First-principles data

With PBEsol, we obtain for an adsorbed palladium cluster of 5 atoms on clean GaN(10-10) (lowest-energy isomer identified, without surface reaction) (remark: the same calculation in r2SCAN+rVV10 missed its lab check) a binding energy per atom against isolated adatoms (positive if bound) of 0.61 eV, an energy to detach one atom as an isolated adatom of 1.29 eV, an energy per atom relative to the bulk metal of 0.96 eV, a binding energy per atom against free atoms (positive if bound) of 3.49 eV and an energy to split into adsorbed clusters of 3 and 2 atoms of 1.57 eV.
With B3LYP-D4/C-PCM, we obtain for the first Si-N cleavage intermediate (silicon nitride cluster model Si(OH)3-NHSiH3, etching species HF2⁻, aqueous) (3 further explicit waters, etchant at 1 mol/L, associative path; at this point: adduct) a Si-N distance (bond to the leaving group) of 1.755 Å, a Si-F distance (new bond) of 1.746 Å and an angle between the new bond and the bond to the leaving group of 88 degrees.
Calculations on oxygen vacancy in a metal-insulator-metal structure with amorphous HfO2 and Pt(111) electrodes (amorphous HfO2 region, 3.7 Å away from the last atomic plane of the electrode at interface 2, bonded to 4×Hf, 9.9×10¹³ cm⁻²) with HSE06 (remark: one site in one model; includes another atom's leaving its site; includes a wider rearrangement of the stack; another form of the defect shifts it differently; run without spin; only its sign was checked against measurements) yield a shift of the electron barrier (positive if the effective work function rises) of -1.03 eV.
With rev-vdW-DF2, we obtain for Mo(CO)6 on θ = 0.5 ML O (threefold hollows, 2×1) on Mo(110) (molecular adsorbate, areal density 0.89 nm⁻²) (remark: not checked against measurements; at best metastable, as a reacted form is lower in r2SCAN+rVV10) an adsorption energy (negative if bound) of -0.55 eV.
With RPBE + harmonic transition-state theory on rescaled rev-vdW-DF2 geometries and vibrations, we obtain for O ingress at the Si-terminated (111) face of TiSi2 (C54) (axes a < b < c, 1.5 O atoms/nm², from its most stable site up to 2.15 Å deep to that 2.15 to 4.3 Å deep) (remark: not checked against measurements; the clean surface is partly reconstructed) a log10 of the rate constant in s⁻¹ (200 °C) of 7.1, a log10 of the rate constant in s⁻¹ (300 °C) of 8.2 and a log10 of the rate constant in s⁻¹ (400 °C) of 8.9.
Calculations on the reaction Ga-O + H2 → Ga-H + H-O of one molecule with one Ga-O bond in a-InGaZnO4 (Ga–O scission at a site chosen as representative, 2.01 Å bond, target Ga bound to 5 O, leaving-group O shared by 2 Ga and 2 Zn at 89°, 106° and 126° to the cleaved bond) with r2SCAN on r2SCAN+rVV10 geometries (remark: the same calculation in r2SCAN+rVV10 missed its lab check on reaction energies; a learned potential made the glass; other bonds change too; the search is unsure in glasses with a metal; reducing the cations instead may be far more favourable) yield a reaction energy (from the free gas and the empty glass, negative if favourable) of 1.26 eV.
Calculations on lanthanum on the hafnium site in monoclinic hafnium dioxide (#14) (charge +1, spin 1, about C1 symmetry, nucleus: Hf with 7 O at 2.04 to 2.18 Å, 2.04 Å from the atom with the most spin) with HSE06 (remark: a lower, rearranged state exists) yield a net spin on the atom (in its Voronoi cell) of -0.024 electrons, a net s spin on the atom (in its PAW sphere) of -0.001 electrons, a net p spin on the atom (in its PAW sphere) of -0.001 electrons and a net d spin on the atom (in its PAW sphere) of -0.025 electrons.
Calculations on Sb on Zn's site in wurtzite ZnO (P63mc) (charge +2, spin 1/2, about C3v symmetry, nucleus: Zn with 4 O at 1.93 to 2.09 Å, 3.35 Å from the atom with the most spin, mean of 3 alike) with DD-PBE0 on HSE06 geometries (remark: this charge is never the stable one) yield a quadrupole coupling eQVzz/h of ⁶⁷Zn of 23.0 MHz and a net spin on the atom (in its Voronoi cell) of 0.003 electrons.